DFT results

Within r2SCAN+DMFT at 600 K with a fixed double counting, Mg2Fe3GeSi2N8 in P-4 (double counting: fixed, bands: r2scan, kelvin: 600) (remark: sensitive to the assumed scattering) is found to have a paramagnet's power factor at 600 K by DMFT of 0.1 μW/(cm K²).
Na4Ca4Mn8Sn3Sb5 in P4mm (double counting: following, bands: r2scan, kelvin: 600) was studied in r2SCAN+DMFT at 600 K (remark: with mostly assumed scattering), where its paramagnet's power factor at 600 K by DMFT equals 2.4 μW/(cm K²) and its paramagnet's electronic thermal conductivity at 600 K by DMFT equals 2.7 W/(m K).
Within r2SCAN+DMFT at 600 K with a fixed double counting, TiMnCo4Zn2 in P4/mmm (double counting: fixed, bands: r2scan, kelvin: 600) (remark: sensitive to the assumed scattering) is found to have a paramagnet's power factor at 600 K by DMFT of 0.0 μW/(cm K²).
Ti4V5MnFe14Si8 in F-43m (double counting: fixed, bands: r2scan, kelvin: 600) was studied in r2SCAN+DMFT at 600 K with a fixed double counting (remark: with mostly assumed scattering), where its paramagnet's power factor at 600 K by DMFT equals 6.2 μW/(cm K²) and its paramagnet's electronic thermal conductivity at 600 K by DMFT equals 3.1 W/(m K).